DFT results

C26H10N4Se4 (space group P-1), on the lattice of C26H10N4S4; HISS+SOC; theoretical band gap 0.85 eV
monoclinic Ni$_{3}$Cu$_{7}$ (space group C2/m, No. 12), +2% biaxial strain in the (010) plane; r2SCAN; lattice constant a 13.01 Å; lattice constant b 3.454 Å; lattice constant c 5.108 Å; density 9.184 g/cm³; mean distance to the nearest neighbour 2.487 Å; shortest distance from Ni to its first shell of neighbours 2.479 Å
tetragonal CoIr$_{3}$ (space group I4/mmm, No. 139), on the lattice of CoPt3; PBEsol; magnetic moment 0.46 μB per atom
tetragonal CaIr$_{2}$Pb$_{7}$ (space group I4/mmm, No. 139); rev-vdW-DF2; density of states within about 0.2 eV of the Fermi level 0.568 states/eV per atom
triclinic Li$_{4}$SnSiS$_{6}$ (space group P1, No. 1), +4.5% uniaxial strain along [100], other dimensions held; r2SCAN; median energy of the optical transitions 6.921 eV; energy relative to the unstrained cell 8.460 meV/atom; uniaxial stress, positive in tension 2.978 GPa
alpha-N (space group Pa-3), +1.5% shear strain between [001] and [110]; r2SCAN+D3(BJ); electron effective mass 1.76 electron masses
tetragonal K$_{2}$ZnCl$_{2}$Br$_{2}$ (space group I4/mmm, No. 139); DD-RSH-CAM; theoretical band gap 5.69 eV
rhombohedral Sr$_{4}$RhAg$_{3}$ (space group R-3m, No. 166); PET-MAD-S 1.6 (machine-learned potential); formation energy -0.22 eV per atom
InOBr (space group Pmmn); PBEsol+D3(BJ); bulk modulus 49 GPa
cubic TaIr (space group Pm-3m, No. 221); r2SCAN; density 18.96 g/cm³; mean distance to the nearest neighbour 2.769 Å; lattice constant a 3.197 Å; mean distance from the Ta site to its 8 nearest neighbours 2.769 Å
rhombohedral Hf$_{2}$GaN (space group R3m, No. 160), on the lattice of Hf2AlN; PBEsol; density of states within about 0.2 eV of the Fermi level 0.362 states/eV per atom; mean Fermi velocity 4.758 10⁵ m/s
hexagonal WMo$_{2}$Se$_{6}$ (space group P-6m2, No. 187), +3% biaxial strain in the (0001) plane, other dimensions held; r2SCAN; theoretical band gap 0.73 eV